Calculated properties

NaTaI6 (C2/m) by rev-vdW-DF2 => calculated direct band gap 0.896 eV
BaMoS₄ (I4₁/a), +1.6% biaxial strain in the (001) plane by AM05 => calculated direct band gap 1.180 eV
YLuTa₂N₄O₂ (Fmm2), on the lattice of LaLuTa2N4O2 by r2SCAN => harmonic mean of the directional hole effective masses 0.378 mₑ, median optical transition energy 5.017 eV
Au₃BiSe₄ (I4̄2m) by PBEsol => formation energy from the elements 0.0 eV per atom
La₂Pt₄InSn₃ (P4̄m2) by PBEsol => formation energy from the elements -0.9 eV per atom
Mg₂Pb₅Se₂Te₅ (R3m) by PBEsol => average volume per atom 39 A^3/atom
Cs₃MoO₃H₃ (R3), on the lattice of Cs3MoO3F3 by PBEsol => calculated bandgap energy 2.8 eV
TlCoF₆ (R3̄) by LDA (remark: doubtful: the average over energy may be far from the value at the Fermi level itself, and can even change the other way) => density of electronic states g(E) within roughly 0.2 eV on either side of the Fermi level 0.863 states/eV per atom
distrontium stannate (P2₁/c) by MACE-MPA-0 (machine-learned potential) => average volume per atom 17 A^3/atom
Nb4RuCo4Ni (P4/mmm) by PET-OMat-S (machine-learned potential) => elastic modulus C44 64.20 GPa, VRH Poisson's ratio 0.375, polycrystalline P-wave velocity 5.346 km s⁻¹, transverse wave speed c_T in a polycrystalline solid 2.391 km s⁻¹, Debye temperature (elastic) 331.9 K
Y₆Ga₃O₂ (I4/mmm) by LDA => density of electronic states g(E) within roughly 0.4 eV on either side of the Fermi level 0.455 states/eV per atom
silver orthoarsenate (R3c), -0.5% uniaxial strain along [11-20] by MACE-MPA-0 (machine-learned potential) => E(ε) − E(0) 0.035 meV/atom, applied uniaxial stress (σ > 0 for tension) -0.141 GPa